| compound | space group | theory | remark | mixing enthalpy with respect to Pm-3m MgHf₃N and Pm-3m CaHf₃N [meV/atom] |
|---|---|---|---|---|
| Hf₉Mg₂CaN₃ | P-3m1, no. 164 | LAK | doubtful: it includes the strain energy of another functional's geometry | 14.60 |
| Hf₉MgCa₂N₃ | P-3m1, no. 164 | rMS-RPBEl | doubtful: it includes the strain energy of another functional's geometry | 15.95 |